| Formula | Case | Theory | Remark | d_min(Mg-Cu) at the Mg solute [Å] | Bader charge on the Mg solute atom [e] | V_Vor(Mg solute) [Å^3] |
|---|---|---|---|---|---|---|
| Mg at the coincidence interface of Cu(111) with Ta-terminated rock-salt TaN(111) | most stable site, one solute atom per 0.72 nm², matched at 13:9 surface cells, rotated by 13.9°, TaN strained by -2.3% and -2.3% | r²SCAN | an idealized interface, with no sites tried inside the TaN; the partner has distorted | 2.50 | 1.59 | 12.6 |